Crystal; Case; Theory; Remark; Result
Co(0001), with a full layer of H in fcc hollows; reaction MoCl5 → MoCl4* + Cl*, 0.84 nm² cell; optB88-vdW//r2SCAN+rVV10; "not checked against measurements; a product has no bond to the surface, and might desorb"; reaction energy from the separated reactants to the adsorbed products -0.06 eV
H-terminated Si₀.₅Ge₀.₅(100)-(2×1) (one H per dimer atom); reaction Si-H* + MoCl5 → Si-Cl* + MoHCl4, 1.22 nm² cell; HSE06-D3(BJ)//r2SCAN+rVV10 with a ωB97M-V cluster correction; "not checked against measurements; one random arrangement of the alloy"; "reaction energy from the separated reactants to the adsorbed products -1.17 eV; reaction energy from the separated reactants to the separated products -0.49 eV; energy required to desorb the gaseous product 0.68 eV"
clean Pt(111); "reaction Ru(tmm)(CO)3 → C7H5O3Ru* + H* (by C-H scission; Ru(tmm)(CO)3 = tricarbonyl(trimethylenemethane)ruthenium) at a full inhibitor layer of butanal (bound by butanal → C4H7O* + ½ H2; 5.4 per nm²), 1.67 nm² cell"; rev-vdW-DF2//r2SCAN+rVV10; "not checked against measurements; the inhibitors move aside, over an unknown barrier; the reference layer relaxed to a lower form"; reaction energy from the separated reactants to the adsorbed products 2.50 eV
amorphous TiO₂ with 4.1 OH per nm², functionalized through O-H* + Ru(cymene)(chd) → O-Ru(cymene)(chd·H)*, chd = cyclohexadiene; reaction Ru(cymene)(chd·H)* + H2 → Ru(chd·H)(H2)* + cymene (with the co-reactant's H-H bond parted), 1.46 nm² cell; rev-vdW-DF2//r2SCAN+rVV10; "not checked against measurements; one patch of a glass that a learned potential made"; "reaction energy from the separated reactants to the adsorbed products 0.56 eV; reaction energy from the separated reactants to the separated products 1.35 eV; energy required to desorb the gaseous product 0.79 eV"
amorphous Al2O3 with 7.2 OH per nm²; "reaction O-[C8H11O2Si]* + MoO2Cl2 → O-MoOCl2(O[C8H11O2Si])* at a full inhibitor layer of trimethoxy(phenyl)silane (bound by SiPh(OMe)3 + H* → SiC8H11O2* + CH4O; 1.8 per nm²), 1.11 nm² cell"; rev-vdW-DF2//r2SCAN+rVV10; "not checked against measurements; one patch of a glass that a learned potential made; the slab has a lower form"; reaction energy from the separated reactants to the adsorbed products -0.85 eV
(0001) surface of wurtzite CoO bearing 5.7 bridging OH groups per square nanometre, representing cobalt native oxide; "reaction Ru(tmm)(CO)3 → Ru(tmm)(CO)2* + CO (Ru(tmm)(CO)3 = tricarbonyl(trimethylenemethane)ruthenium) at a full inhibitor layer of butylphosphonic acid (bound by BuPO3H2 → PC4H10O3* + H*; 2.8 per nm²), less one molecule per cell,, 1.40 nm² cell"; rev-vdW-DF2//r2SCAN+rVV10; "not checked against measurements; a product has no bond to the surface, and might desorb; this method nearly closes the oxide's gap"; reaction energy from the separated reactants to the adsorbed products 0.03 eV
NH₂/H-terminated Si(100)-(2×1) (one of each per dimer, all NH₂ on the same side of the dimer row); reaction N-H* + HfCp(NMe2)3 → N-Hf(NMe2)3* + CpH (HfCp(NMe2)3 = (cyclopentadienyl)tris(dimethylamido)hafnium), 1.18 nm² cell; r2SCAN+rVV10; not checked against measurements; "reaction energy from the separated reactants to the adsorbed products -0.20 eV; reaction energy from the separated reactants to the separated products 0.30 eV; E(separated products) − E(separated reactants), with the surface annealed 0.17 eV; energy required to desorb the gaseous product 0.50 eV"
F/NH-terminated amorphous Si₃N₄ (4.3 F nm⁻², 4.3 NH nm⁻²); "reaction Hf(OtBu)4 → Hf(OtBu)3* + OtBu* (opening one of the surface's Si-N bonds; Hf(OtBu)4 = tetrakis(tert-butoxo)hafnium), 1.16 nm² cell"; r2SCAN+rVV10; "not checked against measurements; its edge-sharing tetrahedra may be unusually reactive; one patch of a glass that a learned potential made; the slab has a lower form"; reaction energy from the separated reactants to the adsorbed products -1.01 eV
clean Mo(110); "reaction MoCl5 → MoCl4* + Cl* at a full inhibitor layer of 1,3-diisopropylimidazol-2-ylidene (bound by IiPr → C9H15N2* + ½ H2; 2.0 per nm²), 1.54 nm² cell"; rev-vdW-DF2//r2SCAN+rVV10; "not checked against measurements; the reference layer relaxed to a lower form"; reaction energy from the separated reactants to the adsorbed products -2.05 eV
clean TiN (100) facet; "reaction [C3H4F3S]* + MoO2Cl2 → Cl* + [C3H4F3S]MoO2Cl at a full inhibitor layer of CF3C2H4SH (bound by CF3C2H4SH → C3H4SF3* + ½ H2; 5.6 per nm²), less one molecule per cell,, 1.78 nm² cell"; optB88-vdW//r2SCAN+rVV10; not checked against measurements; reaction energy from the separated reactants to the adsorbed products -0.35 eV
hydroxylated h-La₂O₃(0001) with 10.0 OH nm⁻²; reaction O-H* + MoCl5 → O-MoCl4* + HCl, 1.20 nm² cell; r2SCAN+rVV10; "not checked against measurements; the slab has a lower form; the surface has many forms, and lower ones may exist"; "reaction energy from the separated reactants to the adsorbed products -2.91 eV; reaction energy from the separated reactants to the separated products -2.77 eV; energy required to desorb the gaseous product 0.14 eV"
clean c-TaN(100), distorted; reaction Mo(C6H6)2 → C12H11Mo* + H* (by C-H scission, on the surface's metal atoms), 1.54 nm² cell; optB88-vdW//r2SCAN+rVV10; "not checked against measurements; a structure isn't fully relaxed; its electronic state is in doubt; the ideal slab's distortion is peculiar to this cell"; E(adsorbed products) − E(separated reactants), with the surface annealed -2.79 eV
clean Ru(0001); "reaction C3H8ClSi* + H2O → SiMe3Cl + OH* at a full inhibitor layer of chlorotrimethylsilane (bound by SiMe3Cl → SiC3H8Cl* + ½ H2; 2.5 per nm²), 1.57 nm² cell"; optB88-vdW//r2SCAN+rVV10; "r2SCAN+rVV10 missed its lab check on layers' densities and losses; other bonds change too; some of the layer's molecules broke further as it was packed"; "reaction energy from the separated reactants to the adsorbed products -1.06 eV; reaction energy from the separated reactants to the separated products -0.21 eV; energy required to desorb the gaseous product 0.85 eV"
bare W(110); "reaction Hf(NO3)4 → HfN4O12* (with its ring open) at a full inhibitor layer of aniline (bound by aniline → C6H6N* + ½ H2; 2.7 per nm²), 1.48 nm² cell"; r2SCAN+rVV10; "not checked against measurements; the inhibitors move aside, over an unknown barrier"; reaction energy from the separated reactants to the adsorbed products -5.05 eV
disordered RuO₂ on Ru(0001) with an OH density of 3.8 nm⁻² (ruthenium native-oxide model); reaction O-H* + Ru(acac)3 → O-Ru(acac)2* + Hacac (Ru(acac)3 = tris(acetylacetonato)ruthenium), 1.57 nm² cell; rev-vdW-DF2//r2SCAN+rVV10; "not checked against measurements; its electronic state is in doubt; one patch of a glass that a learned potential made"; "reaction energy from the separated reactants to the adsorbed products -1.14 eV; reaction energy from the separated reactants to the separated products 0.07 eV; E(separated products) − E(separated reactants), with the surface annealed -0.98 eV; energy required to desorb the gaseous product 1.21 eV"
hydroxylated monoclinic HfO₂(1̄11) surface with 2.3 terminal and 2.3 bridging OH groups per nm²; reaction O-H* + MoF6 → O-MoF5* + HF (with that O pulled off the surface), 1.31 nm² cell; HSE06-D3(BJ)//r2SCAN+rVV10; not checked against measurements; reaction energy from the separated reactants to the separated products -2.93 eV
clean Cu(111); "reaction [C6H6N]* + Ir(MeCp)(chd) → MeCp* + [C6H6N]Ir(chd) (Ir(MeCp)(chd) = (1,3-cyclohexadiene)(methylcyclopentadienyl)iridium) at a full inhibitor layer of aniline (bound by aniline → C6H6N* + ½ H2; 5.4 per nm²), less one molecule per cell,, 1.48 nm² cell"; r2SCAN+rVV10; not checked against measurements; "reaction energy from the separated reactants to the adsorbed products 1.09 eV; reaction energy from the separated reactants to the separated products 2.39 eV"
methylated amorphous SiO₂ with 2.8 × 10¹⁴ Si-CH₃/cm² and 1.4 × 10¹⁴ OH/cm² (SiOCH model); "reaction O-[C3H9Si]* + AlH3(NMe3) → O-AlH2(NMe3)* + [C3H9Si]H (AlH3(NMe3) = trihydrido(trimethylamine)aluminium) at a full inhibitor layer of (dimethylamino)trimethylsilane (bound by SiMe3(NMe2) + H* → SiC3H9* + C2H7N; 0.7 per nm²), 1.45 nm² cell"; HSE06-D3(BJ)//r2SCAN+rVV10; "not checked against measurements; one patch of a glass that a learned potential made; the slab may have a lower form"; "reaction energy from the separated reactants to the adsorbed products -0.95 eV; reaction energy from the separated reactants to the separated products -0.58 eV"
amorphous MoO3 with 4.1 OH per nm² (a model of molybdenum's native oxide); "reaction MoCl5 → MoCl4* + Cl* at a full inhibitor layer of bis(dimethylamino)dimethylsilane (bound by SiMe2(NMe2)2 + H* → SiC4H12N* + C2H7N; 2.0 per nm²), less one molecule per cell,, 1.46 nm² cell"; HSE06-D3(BJ)//r2SCAN+rVV10; "not checked against measurements; a surface atom is drawn up, over an unknown barrier; its electronic state is in doubt; one patch of a glass that a learned potential made; the reference layer relaxed to a lower form"; reaction energy from the separated reactants to the adsorbed products -0.91 eV
clean NiAl (110) facet; "reaction [C4H9S]* + MoO2Cl2 → Cl* + [C4H9S]MoO2Cl at a full inhibitor layer of butanethiol (bound by BuSH → C4H9S* + ½ H2; 6.5 per nm²), less one molecule per cell,, 0.92 nm² cell"; r2SCAN+rVV10; "not checked against measurements; the reference layer relaxed to a lower form"; reaction energy from the separated reactants to the separated products 0.24 eV
a-Si₂N₂O (NH₂: 1.7 nm⁻², OH: 3.4 nm⁻², NH: 3.4 nm⁻²); reaction N-H* + Ru(PhEt)(Et-chd) → N-Ru(Et-chd)(PhEt·H)* (Ru(PhEt)(Et-chd) = (1-ethyl-1,4-cyclohexadiene)(ethylbenzene)ruthenium), 1.18 nm² cell; r2SCAN+rVV10; "not checked against measurements; its edge-sharing tetrahedra may be unusually reactive; one patch of a glass that a learned potential made; the slab has a lower form"; reaction energy from the separated reactants to the adsorbed products 0.26 eV
H/4H-SiC(0001) (one H on every first-layer Si); reaction Si-H* + Hf(NEtMe)4 → Si-Hf(NEtMe)3* + HNEtMe (Hf(NEtMe)4 = tetrakis(ethylmethylamido)hafnium), 1.56 nm² cell; r2SCAN+rVV10; "not checked against measurements; on the hexagonally stacked one of this polytype's two terraces"; "reaction energy from the separated reactants to the adsorbed products 0.23 eV; reaction energy from the separated reactants to the separated products 0.69 eV; E(separated products) − E(separated reactants), with the surface annealed 0.35 eV; energy required to desorb the gaseous product 0.46 eV"
bare WC(0001), ending in W; reaction Hf(NEtMe)4 → Hf(NEtMe)3* + NEtMe* (Hf(NEtMe)4 = tetrakis(ethylmethylamido)hafnium), 0.88 nm² cell; optB88-vdW//r2SCAN+rVV10; not checked against measurements; reaction energy from the separated reactants to the adsorbed products -2.87 eV
clean TiC (100) facet; reaction MoOCl4 → MoOCl3* + Cl*, 1.21 nm² cell; optB88-vdW//r2SCAN+rVV10; not checked against measurements; reaction energy from the separated reactants to the adsorbed products -3.85 eV